First-principles data

| Compound | Space group | Functional | Remark | K/G | Longitudinal sound velocity vL [km/s] | Shear-wave speed cs [km/s] | Average speed of sound [km/s] | Debye characteristic temperature [K] | κph,min [W/mK] | observed |
|---|---|---|---|---|---|---|---|---|---|---|
| Ir₃Ga₄ | R3̄m | r²SCAN | metallic, and in good metals electrons carry most of the heat | 3.25 | 4.59 | 2.14 | 2.41 | 291 | 0.81 | - |
| cadmium sulphide (CdS) | R3m | r2SCAN+rVV10 | - | 3.94 | 4.20 | 1.83 | 2.06 | 210 | 0.51 | CdS (P63mc): longitudinal speed of sound = 4.47 km/s, transverse speed of sound = 1.76 km/s, Debye temperature = 215 K (from elastic constants, low-temperature limit, T = 0) |